Calculated properties

A Ga atom (bonded to 5 O at 1.86 to 2.05 Å) in Ga2O3 in the amorphous state (non-defective cell, melt-quench realization 8) was studied in LAK on r²SCAN geometries (remark: such values missed their lab check; a learned potential made the glass; the sign means little, as η is near 1), where its ⁷¹Ga quadrupole coupling constant (C_Q) equals 9.4 MHz.